Compound, Space group, Case, Method, Remark, Result
MgCaGe, Pnma, (101) facet, DFT (r2SCAN), "on (101), N next to Ca, H to Ca and Ge", r2SCAN NH₃* dissociation barrier 0.73 eV; r2SCAN saddle-point energy for NH₃ dissociation -0.17 eV
Al₇Ga₈Ge₂SiAs₁₄, Fmm2, (111) facet, DFT (r2SCAN), "on the GaAl3As4 side of (111), N next to Al, H to As", r2SCAN NH₃* dissociation barrier 1.25 eV; r²SCAN co-adsorption energy of adjacent NH₃ fragments -0.54 eV; r2SCAN saddle-point energy for NH₃ dissociation -0.4 eV
W₃TaB₄, Pmm2, (001) facet, DFT (r2SCAN), "on the first side of (001), N next to W, H to B and W", r2SCAN NH₃* dissociation barrier 1.49 eV; dissociative adsorption barrier of gas-phase NH₃ (r2SCAN) 0.26 eV; r²SCAN co-adsorption energy of adjacent NH₃ fragments 0.02 eV; r2SCAN saddle-point energy for NH₃ dissociation 0.26 eV
La₈SiTe₄S₃, R3̄m, (011̄2) facet, DFT (r2SCAN), "on the La4SiTe2S side of (01−12), N next to La, H to La and Si", r2SCAN NH₃* dissociation barrier 0.90 eV; dissociative adsorption barrier of gas-phase NH₃ (r2SCAN) 0.09 eV; r²SCAN co-adsorption energy of adjacent NH₃ fragments -1.11 eV; r2SCAN saddle-point energy for NH₃ dissociation 0.09 eV
In₂CuSr₅, Ima2, (100) facet, DFT (r2SCAN), "on (100), N next to Sr, H to In and Sr", r2SCAN NH₃* dissociation barrier 0.70 eV; r2SCAN saddle-point energy for NH₃ dissociation -0.04 eV; r²SCAN co-adsorption energy of adjacent NH₃ fragments -1.43 eV
Th₄Ge₃Bi, Cmcm, (010) facet, DFT (r2SCAN), "on (010), N next to Th, H to Bi and Th", r2SCAN NH₃* dissociation barrier 2.02 eV; dissociative adsorption barrier of gas-phase NH₃ (r2SCAN) 1.16 eV; r2SCAN saddle-point energy for NH₃ dissociation 1.16 eV
Ba3CuAg, C2/m, (20-1) surface, DFT (r2SCAN), "on (20−1), nearest to Ba and Cu", r2SCAN NH₃* dissociation barrier 0.84 eV; dissociative adsorption barrier of gas-phase NH₃ (r2SCAN) 0.30 eV; r²SCAN co-adsorption energy of adjacent NH₃ fragments -1.40 eV; r2SCAN saddle-point energy for NH₃ dissociation 0.3 eV
TaSc₃N₄, Cmmm, (201) facet, DFT (r2SCAN), "on (201), N next to Ta, H to N and Ta", r2SCAN NH₃* dissociation barrier 0.68 eV; r2SCAN saddle-point energy for NH₃ dissociation -0.03 eV
Sc₆As₅Se, P6̄m2, (101̄0) facet, DFT (r2SCAN), "on the As side of (10−10), N next to Sc, H to As and Sc", r2SCAN NH₃* dissociation barrier 1.00 eV; r²SCAN co-adsorption energy of adjacent NH₃ fragments -0.86 eV
Sc₂CSe, Fd3̄m, (100) facet, DFT (r2SCAN), "on (100), N next to Sc, H to C and Sc", r2SCAN NH₃* dissociation barrier 0.63 eV; r2SCAN saddle-point energy for NH₃ dissociation -0.31 eV
AlGaSb₂, P4̄m2, (112) facet, DFT (r2SCAN), "on (112), N next to Al, H to Sb", r2SCAN NH₃* dissociation barrier 1.34 eV; r2SCAN saddle-point energy for NH₃ dissociation -0.12 eV; r²SCAN co-adsorption energy of adjacent NH₃ fragments -0.60 eV
TaCaN₂, R3̄m, (101̄4) facet, DFT (r2SCAN), "on (10−14), N next to Ca, H to Ca and N", r2SCAN NH₃* dissociation barrier 0.47 eV; r2SCAN saddle-point energy for NH₃ dissociation -0.14 eV
GaY₅Te₄, I4/m, (001) facet, DFT (r2SCAN), "on (001), N next to Y, H to Ga and Y", r2SCAN NH₃* dissociation barrier 1.01 eV; r²SCAN co-adsorption energy of adjacent NH₃ fragments -1.02 eV; r2SCAN saddle-point energy for NH₃ dissociation -0.05 eV
Al₂Au₂U, P4/nmm, (112) facet, DFT (r2SCAN), "on (112), N next to U, H to Au and U", r2SCAN NH₃* dissociation barrier 1.01 eV; r2SCAN saddle-point energy for NH₃ dissociation -0.13 eV
Ti₄N₅H, I4, (130) facet, DFT (r2SCAN), "on (130), N next to Ti, H to N and Ti", r2SCAN NH₃* dissociation barrier 0.57 eV; r2SCAN saddle-point energy for NH₃ dissociation -0.39 eV
Ga₂Y₁₀TeS₇, Pm, (010) facet, DFT (r2SCAN), "on the Y5GaS4 side of (010), N next to Y, H to Ga and Y", r2SCAN NH₃* dissociation barrier 0.79 eV; r2SCAN saddle-point energy for NH₃ dissociation -0.25 eV; r²SCAN co-adsorption energy of adjacent NH₃ fragments -1.35 eV